Simulation summary

C (space group Fd-3m), As on C's site next to N on C's site, charge +1, spin 1/2, about Cs symmetry, nucleus: C with 4 C at 1.49 to 1.55 Å, 1.49 Å from the atom with the most spin by hybrid DFT (HSE06) -> smallest-magnitude principal value of the ¹³C hyperfine tensor -15.8 MHz, intermediate-magnitude principal value of the ¹³C hyperfine tensor -17.4 MHz, ¹³C hyperfine tensor eigenvalue with the largest absolute value -18.7 MHz, core spin-polarisation contribution to the ¹³C Fermi contact term 3.31 MHz
4H-SiC, Cl substituting for C next to vanadium substituting for Si, 4H polytype, charge -1, spin 3/2, on the hexagonal site of C and the hexagonal site of Si, about Cs symmetry, nucleus: C with 4 Si at 1.87 to 1.91 Å, 4.53 Å from the atom with the most spin, mean of 3 alike by hybrid DFT (HSE06) -> smallest-magnitude principal value of the ¹³C hyperfine tensor 5.53 MHz, intermediate-magnitude principal value of the ¹³C hyperfine tensor 5.56 MHz, ¹³C hyperfine tensor eigenvalue with the largest absolute value 7.31 MHz, core spin-polarisation contribution to the ¹³C Fermi contact term -0.34 MHz